Within rev-vdW-DF2, SiHCl3 on Co/Si-terminated CoSi(100) with 13.7 preadsorbed Si atoms per nm² (surface cell area 1.17 nm²) is found to have a chlorine–silicon bond length in the adsorbate of 2.05 Å and a silicon–hydrogen bond length in the adsorbate of 1.48 Å. SiHCl3 on Ru/Si-terminated RuSi(110) (CsCl type) with 14.4 Si/nm² precoverage (surface cell area 0.97 nm²) was studied in rev-vdW-DF2, where its chlorine–silicon bond length in the adsorbate equals 2.05 Å and its silicon–hydrogen bond length in the adsorbate equals 1.48 Å.